free-standing (001) slab of polar orthorhombic (Pca21) ZrO₂ with 6 cation layers, polar c axis, 1 O replaced by 2 F apiece on each surface per 27 Å² cell, faces labeled by the as-cut polarization by r2SCAN on r2SCAN+rVV10 geometries (remark: not checked against measurements; the film left that phase as it relaxed, and what it became depends on the search; rough, as the bare film leaves this phase) -> energy of the exchange reaction between the bare film and HF, evolving H₂O, per O replaced by 2 F (negative if exothermic) -3.078 eV
free-standing (011) slab of polar orthorhombic (Pca21) HfO₂ with 8 cation layers, polar axis ∥ c, 1 O_ads (peroxide)/37 Å² on each face by PBEsol on r2SCAN+rVV10 geometries (remark: not checked against measurements; includes the effect of the field from its faces' net charge; it may have no barrier to the lower form; rough, as the bare film leaves this phase; only metastable) -> surface peroxide formation energy E_f per extra O atom (bare slab reference, O₂ reservoir, negative if favorable) 0.896 eV
free-standing (001) slab of polar orthorhombic (Pca21) Hf₀.₅Zr₀.₅O₂ with 2 cation layers, P ∥ c, alternating Hf/Zr planes, 2 H₂O(ads) per face and 1 H⁺ moved (P+ face → P− face) per 26 Å² by r2SCAN+rVV10 (remark: not checked against measurements; rough, as the bare film leaves this phase) -> change in total energy per cell when the adsorbate-free film takes up H₂O (negative if stabilizing) -5.986 eV